| Compound | System | Method | Remark | Thermodynamic charge transition level ε(+2/+1) relative to the valence band maximum of monolayer MoS2 [eV] | Transition level below conduction band of monolayer MoS2 (+2/+1) [eV] | +2/+1 trap level above the valence band edge of amorphous HfO2 [eV] | Conduction band minimum of amorphous HfO2 minus the (+2/+1) charge transition level [eV] | Thermodynamic charge transition level ε(+2/0) relative to the valence band maximum of monolayer MoS2 [eV] | Transition level below conduction band of monolayer MoS2 (+2/0) [eV] |
|---|---|---|---|---|---|---|---|---|---|
| O vacancy near the a-HfO2/monolayer-MoS2 interface | site in the amorphous HfO2 film, 4.2 Å off interface 1, CN = 3 (Hf) | HSE06+D3(BJ) | one site in one model; one charge is only metastable; a lower structure may be missing; this method missed its lab check | 2.74 | -0.62 | 3.59 | 1.96 | 2.73 | -0.61 |